With DFT-r2SCAN, we obtain for Co2NCl [P-4m2] (remark: doubtful: it includes the strain energy of another functional's geometry) a formation energy of 0.10 eV per atom.

Calculations on indium gallium phosphide (In2GaP3) [P3m1] ((0001) biaxial strain, ε = +1%) with WC yield a computed smallest direct gap of 0.296 eV.

Calculations on ZrMnSn [P-62m] with DFT-PBE yield a magnetic moment of 0.92 μB per atom.

Calculations on ordered CuMnAs0.5Sb0.5 [P4mm] (ε_[001] = +2.4%, uniaxial) with DFT-PBEsol (remark: not the ground state) yield a magnetic moment of 1.15 μB per atom.

Calculations on rock-salt cesium bromide [Fm-3m] ((001) biaxial strain, ε = -4.5%) with PBE+D4 yield an energy relative to the unstrained cell of 23.79 meV/atom and a mean in-plane stress, positive in tension of -1.969 GPa.

Calculations on the Sr-In-Bi compound SrInBi [P6_3/mmc] with DFT-PBE yield a formation energy of -0.46 eV per atom.

Calculations on ordered Ge0.4Si0.6 [Cm] (at a pressure of 3 GPa) with Tersoff (force field) yield a volume of 20.4 Å³ per atom.

With DFT-PBE, we obtain for AuInS2 [P3m1] a density of states within about 0.2 eV of the Fermi level of 0.196 states/eV per atom, a shear modulus (Hill average) of 7.26 GPa, a Young's modulus (Hill average) of 19.98 GPa, an elastic constant C11 of 85.08 GPa, an elastic constant C12 of 71.13 GPa and an elastic constant C13 of 7.15 GPa.